DFT results

Compound; System; Functional; Remark; Result
interstitial H at the asymmetric 70° grain boundary (10 -6 -4 1)/(8 -6 -2 -9) in hcp Ru; site ranked 102 of 112 from the most stable by a learned potential, 0.99 solute atoms per nm²; LAK + Landauer transport; the same calculation in r2SCAN missed its lab check on pure metals' clean boundaries; "specific resistance added to the clean boundary's 0.061 fΩ m²; specific resistance 0.826 fΩ m²; mean electron reflection probability (incident from the (10 -6 -4 1) grain) 53.8 %; mean electron reflection probability (incident from the (8 -6 -2 -9) grain) 59.4 %; Landauer conductance per area 0.6855 ×10¹⁵ S/m²"
bcc Mo asymmetric Σ75 (3 -4 0)/(2 -11 10) GB, 52.2° misorientation, with interstitial C; site no. 102 of 140 in order of increasing energy from a machine-learning potential, 0.67 solutes per nm²; r2SCAN + Landauer transport; this method missed its lab check on pure metals' clean boundaries; "specific resistance added to the clean boundary's 0.060 fΩ m²; specific resistance 1.00 fΩ m²; mean electron reflection probability (incident from the (3 -4 0) grain) 54.5 %; mean electron reflection probability (incident from the (2 -11 10) grain) 53.8 %; Landauer conductance per area 0.5394 ×10¹⁵ S/m²"